Formula  Functional  d<sub>TS</sub>(Zn-C), breaking bond [Å]  Magnitude of the imaginary vibrational wavenumber at the saddle point, slab kept rigid [cm-1]  Transition-state net Bader charge of the adsorbate [e]  ZPE(TS) − ZPE(reactant state) [eV]
decomposition of Zn(C<sub>2</sub>H<sub>5</sub>)* to Zn* + C<sub>2</sub>H<sub>5</sub>* over Mo(110)  rev-vdW-DF2  2.28  74  -0.40  -0.07